Calculations on ordered Mg$_{0.5}$Hg$_{0.5}$Te (Pmn2$_{1}$) with a photovoltaic cell's simulation (drift-diffusion, with HSE06's gap and AMSET on r2SCAN's bands) yield a power conversion efficiency under 450 nm laser illumination of 25.5 %, a fill factor under 450 nm laser illumination of 81 %, a zero-bias spectral responsivity (SR) at a laser wavelength of 450 nm of 361 mA/W and an open-circuit voltage under 450 nm laser illumination of 0.87 V.

With r²SCAN, we obtain for orthorhombic BFe$_{3}$ an E$_{f}$ of -0.16 eV per atom.

With r2SCAN+rVV10, we obtain for MgCd2S3 (Imm2) a mass density of 3.96 g cm⁻³, a formation energy ΔE$_{cp}$ relative to the most competing phases of 21 meV per atom and a cohesive energy of 3.35 eV per atom.

Calculations on LaMo2O6 (P21) with r2SCAN+DMFT at 600 K, paramagnetic yield a largest equal-time local moment along one axis in DMFT of 2.15 μ_B and a largest long-lived local moment of the paramagnet along a single axis from dynamical mean-field theory of 1.76 μ_B.